DFT results

hybrid DFT (HSE06) run on rutile SnO2 [#136], Zn–H complex (Zn_Sn–H_i), charge 0, spin 1/2, about C1 symmetry, nucleus: Sn with 6 O at 2.01 to 2.07 Å, 4.72 Å from the atom with the most spin (remark: the isotropic part lacks core polarization) finished: principal ¹¹⁹Sn hyperfine coupling constant of smallest magnitude = 12.8 MHz, intermediate-magnitude principal component of the tin-119 hyperfine interaction = 12.8 MHz, A(¹¹⁹Sn) principal value (largest in magnitude) = 13.8 MHz